DFT results

## amorphous SiO2 with 4.1 OH per nm², band of the bend of OH bonded to Si (mixed with the Si-O stretch of OH bonded to Si; motion of the slab's own bonds; the highest in wavenumber of 3 such; 2 modes per cell) at the reacting site before the step O-H* + O-Si(nPr)Cl2* → (O)2Si(nPr)Cl* + HCl (earlier: Si(nPr)Cl3 binds at O-H and loses Cl as HCl), 1.5 nm² cell
rev-vdW-DF2 results
remark: such values missed their lab check in r2SCAN+rVV10; one small patch, and a learned potential made the glass
intensity-weighted band centre (harmonic): 1026 cm^-1